Computed values

At the DFT (r2SCAN) level, an O vacancy near the interface of SiO2 on the polar faces of GaN (Ga-face (0001) GaN/a-SiO2 interface 1, site 0.7 Å into the SiO2, bonded to 2 Ga + 1 Si) (remark: one site in one model; one charge is only metastable; the same calculation in HSE06 missed its lab check) shows an ε(0/-1) − E_VBM, GaN of 2.66 eV.

According to hybrid DFT (HSE06), H_i near the interface of Al0.25Ga0.75N grown pseudomorphically on GaN(0001) (5.0 Å into the Al0.25Ga0.75N from interface 1, the Ga face, (0001), of GaN against Al0.25Ga0.75N, bonded to 1 Ga + 1 N at charge +1, bonded to 1 Al + 2 Ga at charge -1) (remark: one site in one model; a metastable level; this method missed its lab check) has an ε(0/-1) − E_VBM, GaN of 1.97 eV, an EC − Et (0/-1, GaN) of 1.24 eV, an ε(0/-1) − E_VBM, Al0.25Ga0.75N of 2.14 eV and an EC − Et (0/-1, Al0.25Ga0.75N) of 1.58 eV.

At the DFT (r2SCAN) level, an N vacancy near the interface of Si3N4 on the polar faces of GaN (4.0 Å into the amorphous Si3N4 from interface 2, the N face, (000-1), of GaN against Si3N4, at a site bonded to 3 Si) (remark: one site in one model; not converged with the cell's size; the same calculation in HSE06 missed its lab check) shows an ε(+3/+1) − E_VBM, GaN of 1.23 eV.

At the DFT (r2SCAN) level, a Ga vacancy near the interface of Al2O3 on GaN(0001) (0.8 Å deep in GaN from interface 1, the Ga-polar (0001) face of GaN in contact with Al2O3, coordinated by 3 N and 1 O) (remark: one site in one model; a metastable level in HSE06; includes a wider rearrangement of the stack; not converged with the cell's size; the same calculation in HSE06 missed its lab check) shows an ε(-1/-2) − E_VBM, GaN of 1.20 eV.